crystal & symmetry & system & theory & electron affinity [eV] \\
\hline
Cs2YAgF6 & Fm-3m & (110) surface, 13.3 Å film & r2SCAN+D3(BJ) & 2.84 \\